Calculated properties

Within rev-vdW-DF2, the reaction Ru(acac)3* + H* → Ru(acac)2* + Hacac* on Ru(10-11) (Hacac: acetylacetone (enol), acac: acetylacetonate) (remark: close to its periodic image, so may depend on the cell's size; the saddle is only one stage's, and another may be higher; the barrier may be far too high, as the path may not begin at the reactant's lowest pose; DFT didn't follow the whole path) is found to have a Ru-O distance in the transition state (breaking bond) of 2.56 Å, a O-H distance in the transition state (forming bond) of 0.98 Å, a magnitude of the transition state's imaginary frequency (rigid slab) of 99 cm-1, a net Bader charge on the adsorbate in the transition state of -1.43 e and a zero-point correction to the forward barrier of 0.12 eV.